crystal  space group  case  functional  remark  result
Ta₂Re₃W₂  Cm  -  r²SCAN+SOC  doubtful: it includes the strain energy of another functional's geometry  formation energy -0.15 eV/atom
Sr₂Pd₄P₃  I-4m2  substitutional chlorine impurity at the phosphorus site (4-fold site), substituted fraction x = 1/15  WC  -  density of states within about 0.4 eV of the Fermi level 0.401 states/eV per atom
ScZrSnC  P-6m2  N substituting for C, 1 in 8  r2SCAN  -  substitution energy -2.06 eV
Rb₂MnHgCl₆  Fm-3m  -  HISS  not the ground state  largest spin moment on one atom 4.615 μB
Ca₂RuRhO₆  C2/m  -  SevenNet-0 (machine-learned potential)  without LO-TO splitting  highest zone-center phonon 532 cm-1
TaNb₁₂Sb₃  Pmmm  neutral antimony antisite on the niobium site (site 2 of 5), 32 atoms per supercell, pure elements as reference  r2SCAN  -  formation energy 1.99 eV
Al₅P₄Sb  Cm  neutral phosphorus vacancy (site 3 of 4), supercell of 50 atoms  PBEsol  doubtful  calculated widest gap near the Fermi level 0.203 eV
Mg₃Pb₄S₃Se₄  Cm  substitutional arsenic impurity at the selenium site (site 4 of 4), substituted fraction x = 1/12  HSE06  doubtful  net spin moment of the cell 0.500 μB; largest spin moment on one atom 0.151 μB
Y₂PdAs₂ (11-20)  P6₃mc  8.5 Å thick layer  SevenNet-0 (machine-learned potential)  -  surface energy 1.06 J/m2
Ca₃YZr₂N₆  C2/m  -  r2SCAN  -  shortest distance between two atoms 2.262 Å
HfZrCN  P3m1  substitutional molybdenum impurity at the hafnium site (next to 6 C), substituted fraction x = 1/8  HSE06  -  density of states within about 0.4 eV of the Fermi level 0.240 states/eV per atom
In₃S₄  I4₁/amd  substitutional zinc impurity at the indium site (6-fold site), substituted fraction x = 1/12  PBEsol  -  density of states within about 0.4 eV of the Fermi level 0.277 states/eV per atom